Simulation summary

HSE06 predicts that a (100)-oriented surface of CuSb₂Y (No. 129) (t_film = 10.6 Å) (remark: doubtful: it includes the strain energy of another functional's geometry) has an E_surf of 0.87 J/m².

PBEsol gives a (11-20)-oriented surface of F₆Ni₂Sr (No. 162) (t_film = 7.8 Å) an E_surf of 0.64 J/m².

r²SCAN+SOC predicts that a (11-20)-oriented surface of AsP₂Ta₃ (No. 187) (t_film = 9.9 Å) (remark: doubtful: it includes the strain energy of another functional's geometry) has an E_surf of 2.50 J/m².

r2SCAN predicts that a (11-20)-oriented surface of RaO (radium oxide) (No. 194) (t_film = 15.5 Å) has an E_surf of 0.57 J/m².

r²SCAN+SOC predicts that a (010)-oriented surface of MnP-type tungsten phosphide (No. 62) (t_film = 6.5 Å) (remark: doubtful: it includes the strain energy of another functional's geometry) has an E_surf of 2.11 J/m².

PBEsol predicts that the (11-20) surface of InBi (P-6m2) (8.6 Å film) has an E_surf of 0.42 J/m².

LDA gives a (11-20)-oriented surface of BaIO₆Rh (No. 149) (t_film = 10.5 Å) (remark: doubtful: it includes the strain energy of another functional's geometry) an E_surf of 0.85 J/m².

r2SCAN predicts that a (110)-oriented surface of tetragonal germanium phosphide (No. 107) (t_film = 5.0 Å) has an E_surf of 0.50 J/m².

PET-MAD-S 1.6 (machine-learned potential) predicts that a (100)-oriented surface of Ge₂Nb₂Ta (No. 127) (t_film = 6.8 Å) has an E_surf of 2.34 J/m².

SOGGA gives a (100)-oriented surface of CsO₃ (cesium ozonide) (No. 14) (t_film = 11.6 Å) (remark: doubtful: it includes the strain energy of another functional's geometry) an E_surf of 0.07 J/m².

HISS gives a (110)-oriented surface of AgBa₄Mg₃ (No. 123) (t_film = 14.8 Å) (remark: doubtful: it includes the strain energy of another functional's geometry) an E_surf of 0.42 J/m².

PBEsol+SOC gives a (110)-oriented surface of Co₂Pt (No. 139) (t_film = 3.7 Å) an E_surf of 2.58 J/m².

vdW-DF3-opt2 predicts that the (10-10) surface of Ta3Nb3Pt2 (R32) (10.5 Å film) (remark: doubtful: it includes the strain energy of another functional's geometry) has an E_surf of 2.75 J/m².

PET-OMat-S (machine-learned potential) gives the (001) surface of Fe4Pd4Ni (I4/mmm) (3.6 Å film) an E_surf of 1.82 J/m².

PBEsol gives a (10-11)-oriented surface of Au₄In₂Sb (No. 166) (t_film = 12.5 Å) an E_surf of 0.51 J/m².

PBEsol gives a (100)-oriented surface of MgPb₂SSe₂ (No. 44) (t_film = 4.1 Å) an E_surf of 0.32 J/m².

r²SCAN+rVV10+SOC gives a (010)-oriented surface of Br₂I₂In₂Sn (No. 12) (t_film = 10.8 Å) (remark: doubtful: it includes the strain energy of another functional's geometry) an E_surf of 0.26 J/m².

PBEsol predicts that the (010) surface of MgTiAu4 (Cmmm) (8.6 Å film) has an E_surf of 1.76 J/m².

PET-OMAD-S (machine-learned potential) predicts that the (110) surface of Ca4Mg (I4/m) (6.8 Å film) has an E_surf of 0.43 J/m².

PBEsol gives a (100)-oriented surface of AlNbO₄ (aluminium niobate) (No. 109) (t_film = 9.7 Å) an E_surf of 1.00 J/m².

rev-vdW-DF2 predicts that a (100)-oriented surface of Ag₂Au₅Pd₂ (No. 12) (t_film = 8.5 Å) (remark: doubtful: it includes the strain energy of another functional's geometry) has an E_surf of 1.52 J/m².

PBEsol gives a (100)-oriented surface of ordered In₀.₈Ga₀.₂As₀.₄Sb₀.₆ (No. 119) (t_film = 6.7 Å) an E_surf of 0.50 J/m².

PBEsol gives a (110)-oriented surface of MoV₂ (No. 139) (t_film = 8.5 Å) an E_surf of 2.80 J/m².

PBEsol predicts that a (110)-oriented surface of Au₃Pt (No. 47) (t_film = 7.0 Å) has an E_surf of 1.19 J/m².